First-principles data

Calculations on Ti8Al7LiN16 in P-1 with r2SCAN yield a K_0 of 269 GPa.
Calculations on Cu8LaBa15O24 in C2 with r2SCAN+U (remark: the magnetic order is undecided) yield a maximum local magnetic moment of 0.51 μB and a saturation magnetization of 0.01 T.